CdCl6Cs2Pb (P4/mmm), (001) in-plane biaxial strain of +1% by GGA-PBE => hole effective mass (harmonic mean over directions) 0.263 m_0
FePt2Ni3 (P4/mmm), +1% biaxial strain in the (001) plane by GGA-PBEsol => atomic volume 12.3 A^3/atom